Simulation summary

Within HSE06 on r2SCAN geometries, an O atom (bonded to 2 In and 1 Ga; to 3 In and 1 Ga without the defect; 2.84 Å from the defect) at an O vacancy holding one H (charge -1; as H on metal; the missing O was bonded to 2 In and 1 Ga; nearest metals In at 2.0 Å, In at 2.0 Å, In at 3.4 Å, In at 3.4 Å and In at 3.5 Å) in In-Ga-O in the amorphous phase (In:Ga at. ratio 3:1) (remark: such values missed their lab check; a learned potential made the glass; metals trap two of the electrons, and in HSE06 such forms are almost never as stable as charge +1) is found to have an oxygen-17 quadrupolar coupling C_Q of 4.85 MHz.
Within LAK on r2SCAN geometries, an O atom (neighbours Ga at 1.86 Å (which has 4 O), Ga at 1.97 Å (5 O), In at 2.11 Å (6 O); 2.4 Å from the defect) at an O vacancy (charge 0; the missing O was bonded to 2 Ga and 1 Zn; nearest metals Zn at 1.5 Å, Ga at 1.6 Å, Ga at 2.3 Å, Ga at 2.5 Å and Ga at 3.4 Å) in amorphous In-Ga-Zn oxide (In:Ga:Zn = 2:1:1) (remark: such values missed their lab check; a learned potential made the glass) is found to have an oxygen-17 quadrupolar coupling C_Q of 4.68 MHz and an EFG asymmetry parameter η of 0.64.
Within HSE06 on r2SCAN geometries, an O atom (bonded to 1 In, 1 Ga and 2 Zn; 2.66 Å from the defect) at an O vacancy holding two H (charge 0; as two H on metals; the missing O was bonded to 1 Ga and 3 Zn; nearest metals Ga at 1.9 Å, Zn at 2.0 Å, Zn at 2.0 Å, Zn at 2.3 Å and Ga at 3.4 Å) in amorphous In-Ga-Zn oxide (In:Ga:Zn = 1:3:6) (remark: such values missed their lab check; a learned potential made the glass) is found to have an oxygen-17 quadrupolar coupling C_Q of 3.77 MHz.
An O atom (bonded to 3 In and 1 Ga at 1.89 to 2.55 Å) in In-Ga-O in the amorphous phase (In:Ga at. ratio 1:1) (defect-free, quenched sample 4) was studied in r2SCAN with semicore states (remark: such values missed their lab check; a learned potential made the glass), where its oxygen-17 quadrupolar coupling C_Q equals 3.15 MHz.
An O atom (bonded to 3 In and 1 Zn; 3.38 Å from the defect) at an O vacancy holding one H (charge -1; as H on metal; the missing O was bonded to 1 In, 1 Ga and 1 Zn; nearest metals In at 1.7 Å, Zn at 1.8 Å, Ga at 2.3 Å, In at 3.7 Å and In at 4.2 Å) in amorphous InGaZnO4 of low density (4.75 g/cm³) was studied in LAK on r2SCAN geometries (remark: such values missed their lab check; a learned potential made the glass; metals trap two of the electrons, and in HSE06 such forms are almost never as stable as charge +1), where its oxygen-17 quadrupolar coupling C_Q equals 2.16 MHz.
An O atom (bonded to 2 In and 1 Ga; 3.70 Å from the defect) at interstitial H (charge +1; as a hydroxyl; nearest metals Zn at 2.3 Å, In at 2.4 Å, Ga at 2.5 Å, Zn at 2.7 Å and In at 3.0 Å) in a-In–Ga–Zn–O with cation ratio In:Ga:Zn = 4:2:3 was studied in DFT-r2SCAN (remark: such values missed their lab check; a learned potential made the glass; includes a lasting rearrangement of the glass), where its oxygen-17 quadrupolar coupling C_Q equals 5.98 MHz and its EFG asymmetry parameter η equals 0.18.
An O atom (bonded to 2 In, 1 Ga and 1 Zn; 3.39 Å from the defect) at an O vacancy holding one H (charge -1; as H on metal; the missing O was bonded to 2 In and 2 Zn; nearest metals Zn at 1.6 Å, In at 1.9 Å, Zn at 2.3 Å, In at 2.8 Å and Zn at 3.5 Å) in a-In–Ga–Zn–O with cation ratio In:Ga:Zn = 1:1:2 was studied in DFT-r2SCAN (remark: such values missed their lab check; a learned potential made the glass; metals trap two of the electrons, and in HSE06 such forms are almost never as stable as charge +1), where its oxygen-17 quadrupolar coupling C_Q equals 4.52 MHz and its EFG asymmetry parameter η equals 0.28.
An O atom (bonded to 3 In and 1 Zn; to 4 In without the defect; 3.56 Å from the defect) at interstitial H (charge -1; as a hydroxyl; nearest metals In at 2.7 Å, In at 2.8 Å, In at 2.8 Å, In at 2.8 Å and In at 2.9 Å) in In-Zn-O in the amorphous phase (In:Zn at. ratio 5:1) was studied in LAK on r2SCAN geometries (remark: such values missed their lab check; a learned potential made the glass; metals trap two of the electrons, and in HSE06 such forms are almost never as stable as charge +1; includes a lasting rearrangement of the glass), where its oxygen-17 quadrupolar coupling C_Q equals -1.39 MHz.
An O atom (bonded to 1 In and 2 Ga; 3.08 Å from the defect) at an O vacancy holding two H (charge 0; as two H on metals; the missing O was bonded to 1 In, 2 Ga and 1 Zn; nearest metals Zn at 1.9 Å, Ga at 2.0 Å, In at 2.2 Å, Ga at 3.0 Å and Ga at 3.2 Å) in amorphous In-Ga-Zn oxide (In:Ga:Zn = 1:2:1) was studied in DFT-r2SCAN (remark: such values missed their lab check; a learned potential made the glass; includes a lasting rearrangement of the glass), where its oxygen-17 quadrupolar coupling C_Q equals 5.79 MHz and its EFG asymmetry parameter η equals 0.33.
An O atom (bonded to 2 Ga and 2 Zn at 1.83 to 2.13 Å) in Ga-Zn-O in the amorphous phase (Ga:Zn at. ratio 1:2) (defect-free, quenched sample 1) was studied in HSE06 on r2SCAN geometries (remark: such values missed their lab check; a learned potential made the glass), where its oxygen-17 quadrupolar coupling C_Q equals -2.73 MHz.
An O atom (bonded to 3 Ga; 2.41 Å from the defect) at an O vacancy (charge +2; the missing O was bonded to 2 Ga and 1 Zn; nearest metals Ga at 2.0 Å, Zn at 2.4 Å, Ga at 2.9 Å, Ga at 3.0 Å and Ga at 3.1 Å) in amorphous Ga-Zn oxide (Ga:Zn = 5:1) was studied in DFT-r2SCAN (remark: such values missed their lab check; a learned potential made the glass; includes a lasting rearrangement of the glass), where its oxygen-17 quadrupolar coupling C_Q equals 3.71 MHz and its EFG asymmetry parameter η equals 0.47.
An O atom (bonded to 3 In and 1 Ga; 2.49 Å from the defect) at interstitial H (charge -1; as H on metal; nearest metals Zn at 1.6 Å, In at 1.8 Å, In at 3.0 Å, Ga at 3.2 Å and In at 3.2 Å) in a-In–Ga–Zn–O with cation ratio In:Ga:Zn = 4:1:1 was studied in HSE06 on r2SCAN geometries (remark: such values missed their lab check; a learned potential made the glass; usually not the lowest form at this charge), where its oxygen-17 quadrupolar coupling C_Q equals 2.49 MHz.
An O atom (bonded to 3 In; 3.49 Å from the defect) at interstitial H (charge -1; as a hydroxyl; nearest metals In at 2.5 Å, Zn at 2.5 Å, In at 2.9 Å, Zn at 3.0 Å and In at 3.2 Å) in a-In–Ga–Zn–O with cation ratio In:Ga:Zn = 2:2:1 was studied in LAK on r2SCAN geometries (remark: such values missed their lab check; a learned potential made the glass; metals trap two of the electrons, and in HSE06 such forms are almost never as stable as charge +1; includes a lasting rearrangement of the glass), where its oxygen-17 quadrupolar coupling C_Q equals 5.05 MHz.
An O atom (bonded to 2 In and 1 Ga; 2.92 Å from the defect) at an O vacancy (charge 0; the missing O was bonded to 2 In and 2 Ga; nearest metals In at 2.0 Å, In at 2.0 Å, Ga at 2.1 Å, Ga at 2.5 Å and Ga at 3.1 Å) in amorphous In-Ga oxide (In:Ga = 1:5) was studied in DFT-r2SCAN (remark: such values missed their lab check; a learned potential made the glass), where its oxygen-17 quadrupolar coupling C_Q equals 5.14 MHz and its EFG asymmetry parameter η equals 0.80.
An O atom (bonded to 3 In and 1 Ga; 2.76 Å from the defect) at an O vacancy (charge 0; the missing O was bonded to 1 In and 2 Ga; nearest metals Ga at 2.0 Å, In at 2.1 Å, Ga at 2.3 Å, In at 2.4 Å and In at 3.2 Å) in In-Ga-O in the amorphous phase (In:Ga at. ratio 2:1) was studied in LAK on r2SCAN geometries (remark: such values missed their lab check; a learned potential made the glass; the sign means little, as η is near 1), where its oxygen-17 quadrupolar coupling C_Q equals 2.80 MHz.
An O atom (bonded to 2 In and 2 Zn at 1.97 to 2.25 Å) in amorphous In-Zn oxide (In:Zn = 1:3) (defect-free, quenched sample 2) was studied in HSE06 on r2SCAN geometries (remark: such values missed their lab check; a learned potential made the glass), where its oxygen-17 quadrupolar coupling C_Q equals 2.04 MHz.
An O atom (bonded to 2 In, 1 Ga and 1 Zn at 1.88 to 2.28 Å) (the lower in coupling of 2 such) in a-In–Ga–Zn–O with cation ratio In:Ga:Zn = 3:1:1 (defect-free, quenched sample 2) was studied in LAK on r2SCAN geometries (remark: such values missed their lab check; a learned potential made the glass), where its oxygen-17 quadrupolar coupling C_Q equals -2.74 MHz.
An O atom (bonded to 4 Zn at 1.89 to 2.03 Å) in In-Zn-O in the amorphous phase (In:Zn at. ratio 1:2) (defect-free, quenched sample 2) was studied in HSE06 on r2SCAN geometries (remark: such values missed their lab check; a learned potential made the glass), where its oxygen-17 quadrupolar coupling C_Q equals 1.09 MHz.
An O atom (bonded to 2 In and 1 Ga; to 3 In and 1 Ga without the defect; 2.27 Å from the defect) at an O vacancy (charge +2; the missing O was bonded to 2 In and 1 Ga; nearest metals In at 2.0 Å, In at 2.2 Å, Ga at 2.3 Å, In at 3.6 Å and Zn at 3.8 Å) in a-In–Ga–Zn–O with cation ratio In:Ga:Zn = 10:1:1 was studied in DFT-r2SCAN (remark: such values missed their lab check; a learned potential made the glass; includes a lasting rearrangement of the glass), where its oxygen-17 quadrupolar coupling C_Q equals 5.84 MHz and its EFG asymmetry parameter η equals 0.29.
An O atom (bonded to 3 Ga; 2.83 Å from the defect) at an O vacancy (charge +2; the missing O was bonded to 1 In, 1 Ga and 2 Zn; nearest metals Zn at 1.7 Å, Zn at 2.1 Å, Ga at 2.3 Å, In at 2.7 Å and Zn at 3.1 Å) in amorphous In-Ga-Zn oxide (In:Ga:Zn = 1:1:4) was studied in DFT-r2SCAN (remark: such values missed their lab check; a learned potential made the glass), where its oxygen-17 quadrupolar coupling C_Q equals 5.70 MHz and its EFG asymmetry parameter η equals 0.38.
Within LAK on r2SCAN geometries, an O atom (bonded to 4 Ga; 3.18 Å from the defect) at interstitial H (charge -1; as H on metal; nearest metals Ga at 1.6 Å, Ga at 2.8 Å, Ga at 2.9 Å, Ga at 3.0 Å and Ga at 3.2 Å) in amorphous Ga2O3 (remark: such values missed their lab check; a learned potential made the glass; usually not the lowest form at this charge) is found to have an oxygen-17 quadrupolar coupling C_Q of -2.33 MHz.
An O atom (bonded to 1 In and 3 Zn at 1.92 to 2.11 Å) in a-In–Ga–Zn–O with cation ratio In:Ga:Zn = 2:1:3 (defect-free, quenched sample 2) was studied in r2SCAN with semicore states (remark: such values missed their lab check; a learned potential made the glass), where its oxygen-17 quadrupolar coupling C_Q equals 2.20 MHz.
An O atom (bonded to 4 Zn at 1.90 to 2.03 Å) in amorphous In-Zn oxide (In:Zn = 1:5) (defect-free, quenched sample 1) was studied in HSE06 on r2SCAN geometries (remark: such values missed their lab check; a learned potential made the glass), where its oxygen-17 quadrupolar coupling C_Q equals -1.21 MHz.
An O atom (bonded to 1 In, 2 Ga and 1 Zn at 1.90 to 2.50 Å) in a-In–Ga–Zn–O with cation ratio In:Ga:Zn = 2:3:1 (defect-free, quenched sample 1) was studied in DFT-r2SCAN (remark: such values missed their lab check; a learned potential made the glass), where its oxygen-17 quadrupolar coupling C_Q equals 3.30 MHz and its EFG asymmetry parameter η equals 0.84.